stannite-type Cu2HgSnSe4, uniaxial strain ε = +1% along [110] by HISS → calculated band gap 0.78 eV [measured: unstrained Cu2HgSnSe4 (tetragonal, I-42m): band gap = 0.17 eV]
La2GaAl2Ge (P-6m2), +0.5% biaxial strain in the (0001) plane by WC → calculated band gap 0.00 eV
tetragonal rutile tin dioxide by LC-ωPBE → calculated band gap 8.43 eV [measured: band gap = 3.6 eV (n-type)]
ZrPtAg (I4mm) by HSE06 → calculated band gap 0.00 eV